DFT results

| Formula | Case | Method | Remark | Result |
|---|---|---|---|---|
| gaseous InFI | name: fluoroiodoindium | B2GP-PLYP-D3(BJ)//ωB97X-D3(BJ) | not checked against measurements | vertical ionization energy 8.81 eV; adiabatic ionization energy 8.02 eV; adiabatic electron affinity 3.24 eV |
| bond scission of adsorbed CH$_{3}$CH$_{2}$CH that gives CH$_{3}$CH$_{2}$C* and H* on ruthenium (10$\bar{1}$5) | - | optB88-vdW//rev-vdW-DF2 | the same calculation in rev-vdW-DF2 missed its lab check | activation barrier from the adsorbed reactant 0.25 eV |
| CCHCHCHC adsorbed on Si-terminated ZrSi2(021) (axes c < a < b) | - | rev-vdW-DF2 | this method missed its lab check | formation energy (against CH4(g) and H2(g)) 6.15 eV |
| the gas-phase dissociative electron attachment e⁻ + TiCl3(OiPr) → TiCl3 + OiPr⁻ | - | ωB97M-V//ωB97X-D3(BJ) | not checked against measurements | thermochemical threshold energy at 0 K 2.23 eV |